Calculated properties

Q: What does HSE06 on r2SCAN geometries give for an O atom (neighbours Zn at 1.85 Å (which has 3 O), In at 2.08 Å (6 O), In at 2.12 Å (5 O); 2.79 Å from the defect) at interstitial H (charge 0; as H on metal; nearest metals Zn at 1.7 Å, Ga at 2.0 Å, Zn at 3.3 Å, Zn at 3.7 Å and In at 3.7 Å) in a-InGaZnO₄ (low density, 4.75 g/cc) (remark: a learned potential made the glass; the structure isn't a minimum in HSE06; this form is never the stable one in HSE06)?
A: The isotropic component of the ¹⁷O hyperfine tensor is -18.8 MHz, the ¹⁷O HFC tensor principal value of least magnitude is -0.2 MHz, the oxygen-17 principal hyperfine parameter A of intermediate magnitude is -0.7 MHz and the ¹⁷O HFC tensor principal value of greatest magnitude is -55.5 MHz.